- K4Mo3O7(O2)4·2H2O (space group No. 2): r2SCAN energy above hull 105 meV/atom, cohesive energy 4.36 eV/atom, density 3.09 g/cm³